DFT results

LaYCuZn (F-43m)
functional: hybrid DFT (HSE06)
mean density of states in a window of roughly ±0.2 eV centred on EF: 0.649 states/eV per atom
average electron speed at the Fermi level: 4.644 10⁵ m/s
VRH shear modulus G: 29.61 GPa
polycrystalline Young's modulus (Hill): 75.57 GPa
elastic stiffness constant C11: 93.78 GPa
elastic stiffness constant C12: 37.44 GPa

TaCo5 (Cmmm), cell parameters taken from TaRh5
functional: DFT (r2SCAN)
mean density of states in a window of roughly ±0.2 eV centred on EF: 0.886 states/eV per atom
spin polarisation in the vicinity of the Fermi level: -17.39 %
largest atomic spin magnetic moment: 1.896 μ_B

CuPtAl2 (Cmmm)
functional: vdW-DF
mean density of states in a window of roughly ±0.2 eV centred on EF: 0.242 states/eV per atom

Zn (C2/m)
functional: HISS
mean density of states in a window of roughly ±0.2 eV centred on EF: 0.142 states/eV per atom
ΔE vs. HCP: 15.95 meV atom⁻¹

TiNbAl (P63/mmc), under +1.2% shear between [11-20] and [1-100]
functional: DFT (LDA)
mean density of states in a window of roughly ±0.2 eV centred on EF: 0.481 states/eV per atom

Hf2V2C3 (I4/mmm)
functional: hybrid DFT (HSE06)
mean density of states in a window of roughly ±0.2 eV centred on EF: 0.277 states/eV per atom

MoB4 (P63/mmc)
functional: SCAN
mean density of states in a window of roughly ±0.2 eV centred on EF: 0.127 states/eV per atom

SrMgZnIn2 (I-4m2)
functional: DFT (PBEsol)
mean density of states in a window of roughly ±0.2 eV centred on EF: 0.455 states/eV per atom
VRH shear modulus G: 17.74 GPa
polycrystalline Young's modulus (Hill): 46.80 GPa
elastic stiffness constant C11: 56.24 GPa
elastic stiffness constant C12: 32.71 GPa
elastic stiffness constant C13: 36.80 GPa

Ca3CuAl3Ge2 (P-62m)
functional: DFT (r2SCAN)
mean density of states in a window of roughly ±0.2 eV centred on EF: 0.196 states/eV per atom

NbNi2Zn3 (P4/mmm)
functional: hybrid DFT (HSE06)
mean density of states in a window of roughly ±0.2 eV centred on EF: 0.350 states/eV per atom

SrLaNi2N2 (P-4m2)
functional: TPSS
mean density of states in a window of roughly ±0.2 eV centred on EF: 0.511 states/eV per atom
spin polarisation in the vicinity of the Fermi level: 4.64 %
largest atomic spin magnetic moment: 0.218 μ_B

Y2ZnGa (Amm2)
functional: rev-vdW-DF2
mean density of states in a window of roughly ±0.2 eV centred on EF: 1.069 states/eV per atom
average electron speed at the Fermi level: 2.534 10⁵ m/s

CaAg5Si (P4/mmm), cell parameters taken from CaPd5Si
functional: DFT (PBEsol)
mean density of states in a window of roughly ±0.2 eV centred on EF: 0.362 states/eV per atom

HfTeSe (C2/m), at 6 gigapascals
functional: SCAN+rVV10
mean density of states in a window of roughly ±0.2 eV centred on EF: 0.155 states/eV per atom

VCoSi (P-62m)
functional: AM05
mean density of states in a window of roughly ±0.2 eV centred on EF: 1.118 states/eV per atom
largest atomic spin magnetic moment: 0.000 μ_B

Ta2CrIr (P4/mmm), at 16 gigapascals
functional: hybrid DFT (HSE06)
mean density of states in a window of roughly ±0.2 eV centred on EF: 0.440 states/eV per atom
average electron speed at the Fermi level: 4.597 10⁵ m/s